DFT results

At the LDA level, Mo3CrN2 (C2/m) shows a mean distance from the Cr site to its 3 nearest neighbours of 1.969 Å.